gaseous Al(NEt2), name: (diethylamido)aluminium | ωB97X-D3(BJ) | interatomic distance d(Al-N) 1.819 Å